Calculations on trigonal In<sub>4</sub>B<sub>2</sub>As<sub>3</sub>Sb<sub>3</sub> [P3m1, #156] (in the Ga<sub>4</sub>B<sub>2</sub>As<sub>3</sub>Sb<sub>3</sub> lattice) with PBEsol (remark: without LO-TO splitting) yield a highest optical phonon frequency at Γ of 648 cm^-1.

Calculations on trigonal Nb<sub>2</sub>W<sub>3</sub>Ta<sub>4</sub> [P-3m1, #164] with HSE06 (remark: without LO-TO splitting) yield a highest optical phonon frequency at Γ of 224 cm^-1.